Calculated properties

Na$_{2}$Hf$_{2}$O$_{5}$ (sodium hafnium oxide) (C2/m, no. 12) (under uniaxial strain of -0.75% in the [100] direction) was studied in DFT-PBEsol, where its calculated E$_{gap}$ equals 3.49 eV.
Within hybrid DFT (HSE06), CdZnO$_{2}$ (cadmium zinc oxide) (Pmc2$_{1}$, no. 26) is found to have a calculated E$_{gap}$ of 1.58 eV.
Within DFT (r2SCAN), Ag$_{3}$BiSe$_{4}$ (silver bismuth selenide) (I$\bar{4}$2m, no. 121) is found to have a calculated E$_{gap}$ of 0.00 eV.
Within vdW-DF-cx, Sr3Ca2Bi2O2 (P-4m2) is found to have a calculated E$_{gap}$ of 0.66 eV.
Within DFT (r2SCAN), CeFeCoP2 (I-4m2) is found to have a calculated E$_{gap}$ of 0.00 eV.
GaBP$_{2}$ (P3m1, no. 156) (ε = +2% along [1$\bar{1}$00], all other strain components zero) was studied in M06-SX, where its calculated E$_{gap}$ equals 1.03 eV.
RuCu intermetallic (P4mm, no. 99) was studied in HSE12, where its calculated E$_{gap}$ equals 0.00 eV.
Hg$_{3}$Cd$_{3}$S$_{2}$Se$_{4}$ (P3m1, no. 156) was studied in AM05, where its calculated E$_{gap}$ equals 0.00 eV.
Within AM05, ZnMg$_{5}$S$_{2}$Te$_{4}$ (P3m1, no. 156) ((0001) biaxial strain, ε = -1.2%) is found to have a calculated E$_{gap}$ of 1.63 eV.
Within DFT (LDA), NaCaP (sodium calcium phosphide) (F$\bar{4}$3m, no. 216) is found to have a calculated E$_{gap}$ of 1.83 eV.
HfAl$_{2}$ intermetallic (P6/mmm, no. 191) was studied in HISS, where its calculated E$_{gap}$ equals 0.00 eV.
MgYInSiO6 (R3) was studied in DFT (r2SCAN), where its calculated E$_{gap}$ equals 3.22 eV.
Within r2SCAN+SOC, Ti2N (P-3m1) (on the lattice of Hf2N) is found to have a calculated E$_{gap}$ of 0.00 eV.
Within r2SCAN+SOC, RhBaGeSi$_{2}$ (I4mm, no. 107) is found to have a calculated E$_{gap}$ of 0.00 eV.
Within hybrid DFT (HSE06), MgZn2Ga2O6 (R3m) is found to have a calculated E$_{gap}$ of 3.27 eV.
SnCuYSe$_{2}$S (Cc, no. 9) ((100) biaxial strain, ε = +1.2%) was studied in B3LYP, where its calculated E$_{gap}$ equals 2.45 eV.